[Ru(SO4)2(OH)(H2O)3]2− in water, octahedral, doublet, ligand bound by 2 sulfuryl O; ligand, in any protonation state: sulfate by ωB97M-V/SMD//B3LYP-D4 with no outer waters -> lowest Wiberg bond order from Ru to the ligand's sulfuryl O 0.37, highest Wiberg bond order from Ru to the ligand's sulfuryl O 0.43, Ru-OH bond order (Wiberg) 0.72, lowest Ru–OH2 Wiberg bond index 0.29, maximum Ru–OH₂ Wiberg bond index 0.34